Calculated properties

compound; case; functional; remark; energy of mixing from SnPtS4 and SnZrS4 as such sheets [meV/atom]
Sn2ZrPtS8; sheet; DFT-PBE; doubtful: it includes the strain energy of another functional's geometry; 28.73